First-principles data

| Crystal | Space group | Case | Functional | Remark | Result |
|---|---|---|---|---|---|
| diamond cubic Si | - | (In_Si + Va_Si) complex, in its lowest form at each charge | r2SCAN | - | lowest principal value of the elastic dipole (positive if it expands the crystal) (charge +1, Fermi level at the valence band top) -14.3 eV; middle principal value of the elastic dipole (positive if it expands the crystal) (charge +1, Fermi level at the valence band top) -2.9 eV; highest principal value of the elastic dipole (positive if it expands the crystal) (charge +1, Fermi level at the valence band top) -2.9 eV |
| clean (110) surface of molybdenum | - | reaction C3H10NSi* + H2 → C3H11NSi + H* at a full inhibitor layer of hexamethyldisilazane (bound by SiMe3(NHSiMe3) → SiC3H10N* + SiC3H9*; 1.3 per nm²), 1.54 nm² cell, gas at 10 Pa | transition-state theory on optB88-vdW//r2SCAN+rVV10 | r2SCAN+rVV10 missed its lab check on layers' densities and losses | Arrhenius activation energy of desorption of the gaseous product (250 °C) 1.23 eV; log10 of the rate constant of desorption of the gaseous product in s⁻¹ (250 °C) 6.2 |
| amorphous Ta2O5 film surface with an areal OH density of 4.7/nm² | - | reaction MoOCl4 → MoOCl3* + Cl* (with one of the surface's O pulled off it and onto the Mo), 1.27 nm² cell | rev-vdW-DF2//r2SCAN+rVV10 | r2SCAN+rVV10 missed its lab check on barriers; a lower path may exist; one patch of a glass that a learned potential made; the slab has a lower form | transition-state energy (relative to the separated reactants) -1.00 eV |
| zinc-blende ZnSe | F-43m | Al_i | r2SCAN | this charge state isn't settled | distance from the Al atom to its nearest neighbour, Se (charge +3) 2.37 Å |